Relaxed structures from a DFT study of the etch step (*Ge)2GeBr2 + HF(g) → (*Ge)GeBr2F + *GeH (HF breaking the Ge-Ge back bond; once the site has reacted with 1 Br2) on Ge(111), with one Br on each top Ge atom

They can include metastable forms and reference structures, such as a clean host or a free molecule. Learned potentials proposed many of the starting structures, and made any amorphous part.

A slab (Br11Ge54H9), relaxed in r2SCAN+rVV10 with the first 27 atoms held:
74
Lattice="11.9997 0 0 -5.9999 10.3921 0 0 0 27.5" pbc="T T F"
H 0 0 6
H 4 0 6
H 8 0 6
H -2 3.464 6
H 2 3.464 6
H 6 3.464 6
H -4 6.928 6
H 0 6.928 6
H 4 6.928 6
Ge 0 0 7.541
Ge 4 0 7.541
Ge 8 0 7.541
Ge -2 3.464 7.541
Ge 2 3.464 7.541
Ge 6 3.464 7.541
Ge -4 6.928 7.541
Ge 0 6.928 7.541
Ge 4 6.928 7.541
Ge 0 2.309 8.358
Ge 4 2.309 8.358
Ge 8 2.309 8.358
Ge -2 5.773 8.358
Ge 2 5.773 8.358
Ge 6 5.773 8.358
Ge -4 9.237 8.358
Ge 0 9.237 8.358
Ge 4 9.237 8.358
Ge 4.002 2.192 10.72
Ge 0 2.339 10.79
Ge 8.005 2.338 10.79
Ge -1.999 5.792 10.801
Ge 2.029 5.8 10.817
Ge 5.973 5.798 10.817
Ge -4.031 9.205 10.803
Ge 0.037 9.206 10.804
Ge 4.002 9.224 10.83
Ge 4.003 4.455 11.486
Ge 1.987 1.133 11.558
Ge 6.02 1.134 11.557
Ge 10.004 1.173 11.58
Ge 0.021 4.654 11.607
Ge 7.985 4.653 11.607
Ge -1.996 8.103 11.62
Ge 2.008 8.108 11.785
Ge 6 8.108 11.78
Br 4.006 6.528 13.641
Ge 2.046 1.236 13.985
Ge 5.964 1.23 13.985
Ge 10.006 1.358 14.01
Ge 4.007 4.176 13.96
Ge 0.017 4.775 14.06
Ge 7.994 4.765 14.06
Ge -1.999 8.127 14.078
Ge 2.052 8.288 14.371
Ge 5.959 8.286 14.368
Ge 4.005 0.051 14.832
Ge 0.019 0.253 14.8
Ge 7.995 0.255 14.796
Ge -1.991 3.641 14.844
Ge 1.901 3.474 14.89
Ge 6.111 3.465 14.888
Ge -4.024 7.046 14.949
Ge 0.033 7.056 14.951
Ge 4.004 8.054 16.489
Br 4.023 5.738 16.864
Br 0.035 0.211 17.108
Br 7.98 0.21 17.105
Br -1.993 3.538 17.148
Br -1.994 10.371 17.137
Br 1.853 3.234 17.176
Br 6.161 3.221 17.174
Br 0.013 6.903 17.257
Br 8.002 6.901 17.256
Br 4.002 8.427 18.845

A slab (Br11FGe54H10), relaxed in r2SCAN+rVV10 with the first 27 atoms held:
76
Lattice="11.9997 0 0 -5.9999 10.3921 0 0 0 27.5" pbc="T T F"
H 0 0 6
H 4 0 6
H 8 0 6
H -2 3.464 6
H 2 3.464 6
H 6 3.464 6
H -4 6.928 6
H 0 6.928 6
H 4 6.928 6
Ge 0 0 7.541
Ge 4 0 7.541
Ge 8 0 7.541
Ge -2 3.464 7.541
Ge 2 3.464 7.541
Ge 6 3.464 7.541
Ge -4 6.928 7.541
Ge 0 6.928 7.541
Ge 4 6.928 7.541
Ge 0 2.309 8.358
Ge 4 2.309 8.358
Ge 8 2.309 8.358
Ge -2 5.773 8.358
Ge 2 5.773 8.358
Ge 6 5.773 8.358
Ge -4 9.237 8.358
Ge 0 9.237 8.358
Ge 4 9.237 8.358
Ge 0.009 2.305 10.796
Ge 3.993 2.327 10.811
Ge 8.012 2.294 10.794
Ge -1.983 5.764 10.796
Ge 1.997 5.799 10.799
Ge 6.033 5.761 10.795
Ge -4.014 9.231 10.813
Ge 3.984 9.232 10.796
Ge -0.044 9.254 10.762
Ge 10.017 1.143 11.621
Ge 2.002 1.151 11.639
Ge 5.997 1.155 11.598
Ge 0.022 4.611 11.624
Ge 8.03 4.597 11.622
Ge 4.016 4.662 11.627
Ge -2.007 8.071 11.618
Ge 1.942 8.124 11.563
Ge 5.974 8.055 11.637
Ge 6.053 1.036 14.032
Ge 1.936 8.109 13.975
Ge 2.023 1.129 14.094
Ge 10.028 1.116 14.069
Ge 4.139 4.403 14.076
Ge 0.044 4.605 14.075
Ge 8.063 4.565 14.07
Ge -1.941 8.057 14.065
Ge 6.16 8.063 14.094
H 3.196 7.342 14.291
Ge 6.142 3.285 14.849
Ge -1.933 3.42 14.863
Ge 2.037 3.46 14.905
Ge -3.877 6.868 14.868
Ge 0.042 6.91 14.852
Ge 2.044 10.344 14.856
Ge -1.973 10.356 14.861
Ge 6.006 10.359 14.918
Br 4.797 6.312 15.502
Br 7.961 0.117 17.138
Br 6.06 3.356 17.142
Br -1.919 3.46 17.164
Br 2.104 3.551 17.199
Br -3.938 6.905 17.167
Br 0.105 6.961 17.156
Br 5.92 10.316 17.204
Br -2.014 10.376 17.162
F 3.464 7.808 17.498
Ge 3.094 7.49 19.217
Br 4.74 5.788 19.572
Br 4.032 9.468 20.193

A slab (Br11FGe54H10), relaxed in r2SCAN+rVV10 with the first 27 atoms held:
76
Lattice="11.9997 0 0 -5.9999 10.3921 0 0 0 27.5" pbc="T T F"
H 0 0 6
H 4 0 6
H 8 0 6
H -2 3.464 6
H 2 3.464 6
H 6 3.464 6
H -4 6.928 6
H 0 6.928 6
H 4 6.928 6
Ge 0 0 7.541
Ge 4 0 7.541
Ge 8 0 7.541
Ge -2 3.464 7.541
Ge 2 3.464 7.541
Ge 6 3.464 7.541
Ge -4 6.928 7.541
Ge 0 6.928 7.541
Ge 4 6.928 7.541
Ge 0 2.309 8.358
Ge 4 2.309 8.358
Ge 8 2.309 8.358
Ge -2 5.773 8.358
Ge 2 5.773 8.358
Ge 6 5.773 8.358
Ge -4 9.237 8.358
Ge 0 9.237 8.358
Ge 4 9.237 8.358
Ge 0.014 2.303 10.792
Ge 4.007 2.323 10.816
Ge 8.022 2.291 10.796
Ge -1.971 5.766 10.797
Ge 1.993 5.829 10.792
Ge 6.038 5.751 10.792
Ge -4.006 9.223 10.816
Ge -0.016 9.248 10.77
Ge 3.952 9.219 10.791
Ge 2.009 1.148 11.63
Ge 10.03 1.133 11.612
Ge 6.009 1.152 11.608
Ge 0.036 4.605 11.614
Ge 8.039 4.597 11.619
Ge 4.006 4.671 11.61
Ge -1.99 8.078 11.612
Ge 5.959 8.051 11.608
Ge 1.946 8.119 11.664
Ge 6.08 1.046 14.05
Ge 2.034 1.131 14.088
Ge 9.992 1.099 14.061
Ge 4.143 4.439 14.066
Ge 0.033 4.643 14.063
Ge 8.089 4.564 14.071
Ge 2.371 7.853 14.054
Ge 6.225 8.046 14.064
Ge -1.866 8.061 14.054
Ge 2.048 10.174 14.741
Ge 0.202 6.978 14.755
Ge -1.954 10.362 14.842
Ge 6.152 3.32 14.868
Ge -1.914 3.405 14.857
Ge 2.02 3.482 14.887
Ge -3.802 6.865 14.866
Ge 5.992 10.358 14.891
Br 4.836 6.443 15.497
Br 8.049 0.005 17.092
Br 0.155 6.928 17.09
Br 4.024 0.015 17.161
Br -1.915 3.42 17.162
Br 6.085 3.375 17.173
Br 2.088 3.518 17.187
Br -3.862 6.915 17.175
Br 5.949 10.272 17.187
H -1.668 8.2 18.63
Br 3.998 7.002 18.863
Ge 2.364 8.591 19.534
F -1.625 8.116 19.553
Br 3.77 10.292 20.378

A slab (Br11FGe54H10), relaxed in r2SCAN+rVV10 with the first 27 atoms held:
76
Lattice="11.9997 0 0 -5.9999 10.3921 0 0 0 27.5" pbc="T T F"
H 0 0 6
H 4 0 6
H 8 0 6
H -2 3.464 6
H 2 3.464 6
H 6 3.464 6
H -4 6.928 6
H 0 6.928 6
H 4 6.928 6
Ge 0 0 7.541
Ge 4 0 7.541
Ge 8 0 7.541
Ge -2 3.464 7.541
Ge 2 3.464 7.541
Ge 6 3.464 7.541
Ge -4 6.928 7.541
Ge 0 6.928 7.541
Ge 4 6.928 7.541
Ge 0 2.309 8.358
Ge 4 2.309 8.358
Ge 8 2.309 8.358
Ge -2 5.773 8.358
Ge 2 5.773 8.358
Ge 6 5.773 8.358
Ge -4 9.237 8.358
Ge 0 9.237 8.358
Ge 4 9.237 8.358
Ge 0.023 2.318 10.785
Ge 7.994 2.282 10.79
Ge 3.998 2.385 10.843
Ge -1.998 5.742 10.796
Ge 2.002 5.823 10.828
Ge 6.011 5.784 10.8
Ge -0.009 9.217 10.783
Ge 4.01 9.227 10.777
Ge -3.946 9.251 10.763
Ge 6.063 8.112 11.523
Ge 5.979 1.127 11.59
Ge 10.023 1.146 11.562
Ge 2.019 1.155 11.606
Ge 0.017 4.609 11.628
Ge 7.992 4.586 11.608
Ge -1.997 8.046 11.618
Ge 1.999 8.152 11.682
Ge 4.005 4.718 11.766
Ge 5.996 8.042 13.925
Ge 6 0.927 14.046
Ge 9.951 1.046 14.008
Ge 1.976 1.061 14.05
Ge -0.062 4.542 14.079
Ge 7.945 4.508 14.057
H 4.566 7.506 14.148
Ge 2.312 7.611 14.127
Ge -2.064 7.93 14.067
Ge 4 4.379 14.306
Ge 2.016 9.992 14.363
Ge 9.943 3.351 14.828
Ge 7.894 6.813 14.835
Ge 0.023 6.878 14.779
Ge -2.052 10.237 14.828
Ge 5.966 10.293 14.762
Ge 6.059 3.197 14.871
Ge 1.889 3.32 14.902
Br 4.169 5.865 16.144
Br 9.997 3.346 17.141
Br 7.902 6.827 17.146
Br 0.067 6.869 17.113
Br 5.862 10.173 17.078
Br -2.035 10.264 17.143
Br 6.196 3.084 17.18
Br 1.83 3.178 17.206
Br 7.88 0.007 17.471
F 3.592 7.77 18.427
Ge 2.75 9.081 19.135
Br 1.094 8.235 20.423
Br 4.222 10.268 20.379

A slab (Br11FGe54H10), relaxed in r2SCAN+rVV10 with the first 27 atoms held:
76
Lattice="11.9997 0 0 -5.9999 10.3921 0 0 0 27.5" pbc="T T F"
H 0 0 6
H 4 0 6
H 8 0 6
H -2 3.464 6
H 2 3.464 6
H 6 3.464 6
H -4 6.928 6
H 0 6.928 6
H 4 6.928 6
Ge 0 0 7.541
Ge 4 0 7.541
Ge 8 0 7.541
Ge -2 3.464 7.541
Ge 2 3.464 7.541
Ge 6 3.464 7.541
Ge -4 6.928 7.541
Ge 0 6.928 7.541
Ge 4 6.928 7.541
Ge 0 2.309 8.358
Ge 4 2.309 8.358
Ge 8 2.309 8.358
Ge -2 5.773 8.358
Ge 2 5.773 8.358
Ge 6 5.773 8.358
Ge -4 9.237 8.358
Ge 0 9.237 8.358
Ge 4 9.237 8.358
Ge 3.997 2.237 10.737
Ge 0.016 2.317 10.794
Ge 8.042 2.322 10.799
Ge -1.976 5.787 10.794
Ge 5.997 5.766 10.816
Ge 2.017 5.858 10.81
Ge -4.053 9.202 10.802
Ge 3.939 9.212 10.835
Ge 0.015 9.254 10.783
Ge 3.994 4.516 11.502
Ge 2.004 1.127 11.59
Ge 10.038 1.139 11.626
Ge 6.022 1.177 11.558
Ge 0.045 4.639 11.583
Ge 8.024 4.634 11.605
Ge -1.996 8.111 11.571
Ge 5.952 8.073 11.704
Ge 1.929 8.157 11.845
Br 3.42 6.528 13.813
Ge 2.027 1.145 14.03
Ge 6.011 1.285 13.988
Ge 4.071 4.234 13.953
Ge 0.093 4.658 14.03
Ge 8.141 4.715 14.048
Ge -1.915 8.165 14.007
Ge 10.124 1.198 14.084
Ge 6.206 8.175 14.163
Ge 1.814 8.301 14.662
Ge 4.071 0.068 14.826
Ge -1.892 3.507 14.841
Ge -3.831 7.015 14.846
Ge 8.022 0.303 14.894
Ge 2.005 3.397 14.879
Ge 6.18 3.557 14.893
Ge -0.099 6.909 14.931
Ge 0.108 0.045 14.958
H 5.266 7.434 15.082
F 4.203 9.103 16.585
Ge 2.921 7.96 17.034
Br -1.932 3.456 17.147
Br -3.946 6.965 17.15
Br -1.842 10.373 17.126
Br 0.5 0.268 17.212
Br 7.809 0.488 17.186
Br 6.131 3.441 17.187
Br 1.981 3.476 17.17
Br 4.299 6.082 17.183
Br -0.241 6.763 17.239
Br 2.527 8.263 19.317
